Computed values

compound; symmetry; case; functional; result
CaMnO2; R-3m, rhombohedral; double counting: following, kelvin: 600; PBEsol+DMFT at 600 K with no U on the anions; spectral weight on magnetic ions normalised to the total at the poorer edge of the DMFT energy gap, assigned 0 if there is no gap or a broad band sets it 0.0 %
NiS4; P2/m, monoclinic; double counting: fixed, kelvin: 600; PBEsol+DMFT at 600 K with a fixed double counting; spectral weight on magnetic ions normalised to the total at the poorer edge of the DMFT energy gap, assigned 0 if there is no gap or a broad band sets it 0.0 %
VCrRh6; P-6m2, hexagonal; double counting: fixed, kelvin: 600; PBEsol+DMFT at 600 K with a fixed double counting; spectral weight on magnetic ions normalised to the total at the poorer edge of the DMFT energy gap, assigned 0 if there is no gap or a broad band sets it 0.0 %
B2 VMn; -; double counting: fixed, kelvin: 600; PBEsol+DMFT at 600 K with a fixed double counting; "spectral weight on magnetic ions normalised to the total at the poorer edge of the DMFT energy gap, assigned 0 if there is no gap or a broad band sets it 0.0 %; average long-lived magnetic moment of the Mn atoms from DMFT 0.2 μ_B"